Simulation summary

According to PBE, the gold indium telluride AuInTe2 (P3m1, no. 156) (remark: doubtful) has a mean Fermi velocity ⟨vF⟩ of 3.100 10⁵ m/s.
According to PBE, CrFeSeTe (P3m1) has a mean Fermi velocity ⟨vF⟩ of 3.124 10⁵ m/s and a largest local magnetic moment (spin contribution) of 2.908 μB.
At the PBEsol level, CoHgAsBr (P3m1, no. 156) shows a mean Fermi velocity ⟨vF⟩ of 2.963 10⁵ m/s.
According to PBE, the hafnium chromium nitride HfCrN2 (P-6m2, no. 187) (remark: doubtful) has a mean Fermi velocity ⟨vF⟩ of 2.793 10⁵ m/s.